DFT results

Within G0W0 from r2SCAN, α-AlLiO2 is found to have a minimum direct G0W0 band gap (r2SCAN starting point) of 10.21 eV and an E_g,dir − E_g (G0W0 on r2SCAN) of 0.11 eV. Within G0W0 from r2SCAN, Cd2YKTe4 (space group P-3m1) (start: r²SCAN) is found to have a minimum direct G0W0 band gap (r2SCAN starting point) of 2.37 eV and an E_g,dir − E_g (G0W0 on r2SCAN) of 0.00 eV. Within G0W0 from r2SCAN, ordered Cs2Te1.5S1.5 (space group P1) (start: r²SCAN) is found to have a minimum direct G0W0 band gap (r2SCAN starting point) of 2.29 eV and an E_g,dir − E_g (G0W0 on r2SCAN) of 0.00 eV. tetragonal ReTlO4 (start: r²SCAN) was studied in G0W0 from r2SCAN, where its minimum direct G0W0 band gap (r2SCAN starting point) equals 5.13 eV and its E_g,dir − E_g (G0W0 on r2SCAN) equals 0.06 eV.